{"formula": "Li2InYSe4", "sg": "P2/m, no. 10", "xc": "r²SCAN+D3(BJ)", "electron effective mass m* [m_e]": 0.40}
{"formula": "CsAgAu2Se2", "sg": "C2/m, no. 12", "xc": "HLE16", "electron effective mass m* [m_e]": 0.95}
{"formula": "InB3N4", "sg": "Cm, no. 8", "xc": "DFT (LDA)", "electron effective mass m* [m_e]": 0.38}
{"formula": "Na3CrH6", "sg": "R-3", "xc": "AK13", "electron effective mass m* [m_e]": 1.28}
{"formula": "CdInPSe", "sg": "R3m, no. 160", "xc": "DFT-PBEsol", "electron effective mass m* [m_e]": 0.04}
{"formula": "ordered In0.2Ga0.4Al0.4P0.6Sb0.4", "sg": "Cm, no. 8", "xc": "r²SCAN+D3(BJ)", "electron effective mass m* [m_e]": 0.40}
{"formula": "K3RbBeSb2", "sg": "R3m", "xc": "mTASK", "electron effective mass m* [m_e]": 1.27}
{"formula": "YAlCO", "sg": "R-3m, no. 166", "xc": "DFT-r2SCAN", "electron effective mass m* [m_e]": 0.39}
{"formula": "Na2YAgI2Br4", "sg": "P1, no. 1", "xc": "DFT (LDA)", "electron effective mass m* [m_e]": 0.88}
{"formula": "K3La3S3Te2Se", "sg": "Cm", "xc": "DFT-PBEsol", "remark": "doubtful", "electron effective mass m* [m_e]": 0.65}
{"formula": "CsKPdCl4", "sg": "Pmmm", "xc": "BEEF-vdW", "electron effective mass m* [m_e]": 1.25}
{"formula": "PbMgSe2", "sg": "R3m, no. 160", "xc": "DFT (LDA)", "electron effective mass m* [m_e]": 0.29}
{"formula": "ordered In0.4Ga0.2Al0.4Sb", "sg": "I-4m2, no. 119", "xc": "DFT (LDA)", "electron effective mass m* [m_e]": 0.03}
{"formula": "K3H2F", "sg": "Immm, no. 71", "xc": "DFT-r2SCAN", "electron effective mass m* [m_e]": 0.69}
{"formula": "SnGe3Se2STe", "sg": "Pm", "xc": "DFT (LDA)", "electron effective mass m* [m_e]": 0.63}
{"formula": "ordered BSi0.5Ge1.5P", "sg": "C2, no. 5", "xc": "DFT-r2SCAN", "electron effective mass m* [m_e]": 0.32}
{"formula": "CdTiSeO6", "sg": "P312", "xc": "r²SCAN+rVV10", "electron effective mass m* [m_e]": 0.46}
{"formula": "CaAlNO", "sg": "Pmc21, no. 26", "xc": "DFT-r2SCAN", "electron effective mass m* [m_e]": 0.38}
{"formula": "ZnCd5S4Se2", "sg": "Cm, no. 8", "xc": "DFT-r2SCAN", "electron effective mass m* [m_e]": 0.14}
{"formula": "Na2SnCl5F", "sg": "Cm, no. 8", "xc": "r²SCAN+D3(BJ)-ATM", "electron effective mass m* [m_e]": 0.64}
{"formula": "CsNaLa2O4", "sg": "P-6m2", "xc": "MS-PBEl", "electron effective mass m* [m_e]": 0.68}
{"formula": "Mg3PCl3", "sg": "Pm, no. 6", "xc": "DFT-HSE06", "electron effective mass m* [m_e]": 0.34}
{"formula": "CaMg2Al2Se6", "sg": "P1, no. 1", "xc": "rSCAN", "electron effective mass m* [m_e]": 0.32}
{"formula": "ordered In0.25Ga0.5Al0.25Sb", "sg": "P-42m, no. 111", "xc": "DFT-r2SCAN", "electron effective mass m* [m_e]": 0.04}